Calculated properties

We ran HSE06 on the (0 0 1) surface of Ba2 Ge2 Te5 [Pna21, #33] (terminated by a half layer of Te, with Te and Ge beneath, from the bulk band edges) and found that its electron affinity is 4.5 eV.
When a complex of an O interstitial and a Ge dopant on a Ga site (O_i–Ge_Ga) in monoclinic gallium oxide is calculated with r2SCAN, the metastable transition level above valence band (+1/0) is 1.83 eV and the metastable transition level above valence band (0/-1) is 1.66 eV.
When a vanadium dopant on an Y site in yttrium metaborate [Ibam, #72] is calculated with HSE06, the transition level above valence band (+1/0) is 0.83 eV, the transition level below conduction band (+1/0) is 6.10 eV, the transition level above valence band (0/-1) is 3.33 eV and the transition level below conduction band (0/-1) is 3.60 eV.
When a complex of an O dopant on a P site and a N dopant on a P site (OP–NP) in zinc blende indium phosphide is calculated with HSE06, the net spin moment (charge +1) is 0 μB, the net spin moment (charge 0) is 1 μB and the net spin moment (charge -1) is 0 μB.
We ran r2SCAN with HSE06 band edges on Te on Sb's site in Sr2Sb2O2Se3 [C2/m] (remark: further charges may be stable; By its imaginary polar vibration the perfect crystal would distort at 0 K, and these numbers are for the undistorted form) and found that its zero phonon line (electron capture at charge +1) is 0.64 eV, its relaxation energy (electron capture at charge +1) is 0.52 eV, its mean phonon energy (electron capture at charge +1) is 12 meV, its lower bound on the Huang Rhys factor (electron capture at charge +1) is 43.4 and its classical barrier to nonradiative capture (electron capture at charge +1) is 0.01 eV.
When the (0001) surface of Al1 Ni1 Zr1 [P-62m, #189] (Zr3Ni-terminated, with Ni2Al3 beneath) is calculated with r2SCAN, the work function is 3.5 eV.
We ran r2SCAN+rVV10 with HSE06 band edges on a vacant Cd site (VCd) in Cd3 Mg1 Te4 [I-42m, #121] (Wyck. 4d, x/a = 0, y/b = 0.5, z/c = 0.25) (remark: further charges may be stable) and found that its zero phonon line (electron capture at charge -1) is 1.08 eV, its relaxation energy (electron capture at charge -1) is 0.37 eV, its mean phonon energy (electron capture at charge -1) is 15 meV, its lower bound on the Huang Rhys factor (electron capture at charge -1) is 25.1, its classical barrier to nonradiative capture (electron capture at charge -1) is 0.34 eV and its emission peak if radiative (electron capture at charge -1) is 0.71 eV.
We ran HSE06 on a complex of a Li dopant on a Zn site and a Cl dopant on an O site (LiZn–ClO) in B4 zinc oxide and found that its net spin moment (charge 0) is 0 μB.